Computed values

Q: What does RPA@r²SCAN give for SnPbTi₂O₆ (I4mm, tetragonal)?
A: The formation energy referenced to the P4mm phases of PbTiO₃ and SnTiO₃ is -6.257 meV per atom.